Pd₄Hg(121) surface [I4/m]
functional: RPBE
oxygen adsorption energy calculated with the RPBE functional: 1.52 eV
ΔE_OH* (RPBE): 0.82 eV
RPBE ΔΔE_ads (O − OH): 0.70 eV

tetragonal CsTcO₄
functional: r2SCAN
magnetization M: 0.00 Bohr magnetons per atom

GeSi₁₀N₁₂ [I4̄3m]
functional: r2SCAN
ΔEf: -1.11 eV per atom

monoclinic GaTe [C2/m]
functional: HSE06+D3
ΔEf: -0.40 eV per atom
experiment: formation enthalpy -78 kJ/mol (298 K, calorimetry)

Na₂CdBr₂F₂ [I4/mmm]
functional: rev-vdW-DF2
density ρ: 3.90 g/cm³
formation energy ΔEcp relative to the most competing phases: 143 meV per atom

NdRh₂In₇ [P4/mmm]
functional: r2SCAN
density ρ: 8.43 g/cm³
formation energy ΔEcp relative to the most competing phases: 1 meV per atom
Fermi-level density of states: 0.31 per eV per atom

TlAlF₄ [P4/mmm]
functional: r2SCAN
density ρ: 6.08 g/cm³
formation energy ΔEcp relative to the most competing phases: 7 meV per atom
crystal binding energy relative to isolated atoms: 4.79 eV per atom
experiment: density 6.09 g/cm³ (tetragonal)

Pt/Rh/Ru(0001) at −1.2% strain
functional: RPBE with the computational hydrogen electrode
oxygen reduction overvoltage: 0.554 V
hydrogen overvoltage: 0.14 V

Ba₃Tb₈CdPd₄O₂₀ [P4/n]
functional: r2SCAN
density ρ: 8.42 g/cm³

ZrN/HfO₂ (2.3 nm)/SiO₂ (0.7 nm) gate stack with 2 Al in the cap plane, 3 vacancies in the oxygen plane, 4 vacancies in the contact plane and 2 O in the second plane
functional: PBE
ideal work of adhesion: 6.17 J m⁻²

10^17.4 cm⁻³ Ga-doped 4H-SiC from growth at 1400 °C and anion share 0.5
functional: VASP (PBEsol with hybrid band edges)
log₁₀ of the valence-band hole concentration in cm⁻³: 14.66
log₁₀ of the charge carried by compensating defects in e per cm³: 12.96
thermodynamic supersaturation: 0.00361 eV

CdSb₂O₄ [P2₁/m]
functional: r2SCAN+D4
calculated Eg: 2.71 eV

EuNiSb [P6₃/mmc]
functional: r2SCAN
mean atomic volume: 23.7 Å3/atom

MoB₂P₄ [P6₃/mmc]
functional: r2SCAN
density ρ: 4.22 g/cm³
formation energy ΔEcp relative to the most competing phases: 55 meV per atom
crystal binding energy relative to isolated atoms: 4.97 eV per atom

LaCuSb₂(102) surface [P4/nmm]
functional: learned potential, on a structure that it relaxed and DFT didn't
E_ads(H) from an ML potential on its own relaxed geometry without DFT relaxation: -0.18 eV
CH₃ adsorption energy from a machine learning potential (structure relaxed with that potential, not DFT): 0.47 eV
MLIP adsorption energy of H relative to that of CH₃ (MLIP-relaxed structure, no DFT relaxation): -0.65 eV

AcCuSe2 [P21/c]
functional: HSE06
calculated minimum vertical gap between the valence and conduction bands: 1.77 eV

Cs₆LaSc(AsO₄)₄ [P2/c]
functional: r2SCAN
ΔEf: -2.17 eV per atom

Ba2AgGe [Pmmn], (001) surface
functional: PBE
WF: 2.06 eV

Pd2ZrTe4 [P-3m1]
functional: r2SCAN+rVV10
density ρ: 8.19 g/cm³
formation energy ΔEcp relative to the most competing phases: 113 meV per atom
crystal binding energy relative to isolated atoms: 4.11 eV per atom
Fermi-level density of states: 0.49 per eV per atom

GdBi₂AuO₆ [P2/m], neutral V_O, O-rich
functional: r2SCAN
defect formation energy: 1.57 eV

ScMg₃ [P4/nmm], ion: H, by: interstitial, directions: 1
functional: a learned potential (on structures that it relaxed and DFT didn't)
Em (H_i, lowest-barrier path, MLIP): 0.59 eV

Y₂HgO₄ [P3̄m1]
functional: r2SCAN
density ρ: 6.62 g/cm³
formation energy ΔEcp relative to the most competing phases: -18 meV per atom
crystal binding energy relative to isolated atoms: 5.77 eV per atom

CsLaCu₂Sb₂ [P3̄m1]
functional: r2SCAN
mean atomic volume: 29.6 Å3/atom

copper containing trace tin at 390 °C under an applied −0.3 GPa
functional: PBEsol
remark: positive pressure is hydrostatic tension
solute–vacancy pair binding energy (E_bind): 0.369 eV
Ω_rel of the solute: 10.0 Å³